Simulation summary

RPA@r²SCAN predicts that tetragonal CuMgRuTa (P42/mmc, no. 131) has a ΔE vs. F-43m order of 4.251 meV/atom.

r²SCAN+D3(BJ) gives triclinic C10H7P3 (P-1, no. 2) an atomic volume of 12.3 A^3/atom.

SCAN+rVV10 predicts that tetragonal CdPbSe4Sn2 (I4/mmm, no. 139) (with the lattice vectors of PbCdSn2S4) has a theoretical energy band gap of 0.00 eV.

hybrid DFT (HSE06) gives trigonal IInO6Pb (P312, no. 149) a theoretical direct band gap of 3.627 eV and a mh* (harmonic average over directions) of 0.635 m_e.

MVS predicts that trigonal Cl6CsHgTl (P312, no. 149) (+3% [11-20] uniaxial strain, lateral dimensions fixed) has a theoretical energy band gap of 3.32 eV.

DFT (PBEsol) gives cubic CoIr7 (Fm-3m, no. 225) an elastic stiffness constant C44 of 273.5 GPa, a largest on-site spin moment of 0.670 Bohr magnetons, a ν_VRH of 0.230, a longitudinal sound velocity vl (polycrystalline) of 5.559 km s⁻¹, a polycrystalline transverse sound velocity of 3.291 km s⁻¹ and a ΘD (elastic) of 454.1 K.

LAK gives cubic Co7Mn (Fm-3m, no. 225) a net magnetic moment μ of 1.97 μ_B/atom.

r²SCAN+rVV10 predicts that tetragonal Fr2H4Ni (I4/mmm, no. 139) (under 1.5 GPa) has an electron effective mass m* of 0.45 m_e.